Calculated properties

r²SCAN predicts that Y8CuGe5 (#82) has a Ge 4p PDOS per atom integrated over occupied states of 3.2 and an occupied Ge 4p band centre relative to EF of -1.93 eV.
r²SCAN+rVV10 predicts that uranium diantimonide (USb2) (#129) has a U spin moment magnitude (with SOC) of 2.04 μB.
r²SCAN shifted to the HSE06 gap gives Cs2AgLuF6 (Fm-3m) a static refractive index n(0) of 1.55, a high-frequency dielectric constant ε∞ of 2.40, an index of refraction at 589 nm of 1.56, an Abbe number (νd) of 78, an absorption threshold for vertical transitions at α = 1 μm⁻¹ of 6.28 eV and a calculated excess of the optical onset over the energy gap of 1.00 eV.
r²SCAN gives ordered ScSe0.5S0.5 (#166) an average atomic basin volume of scandium from Bader analysis of 11.1 Å^3, an average atomic basin volume of selenium from Bader analysis of 29.0 Å^3 and an average atomic basin volume of sulfur from Bader analysis of 24.9 Å^3.
r²SCAN gives La2OS2 (#62) a B0 of 64 GPa.
r²SCAN gives Zr2BiP (P63/mmc) an avg. Im ε_inter for λ from 800 to 2500 nm of 34.
r²SCAN gives NaLi4Zn3F12 (#204) a mean atomic volume of 10 Å³/atom.
r²SCAN gives Ba3AgTa2O9 (#12) an average on-site plus induced spin moment μs per Ag of 1 μB.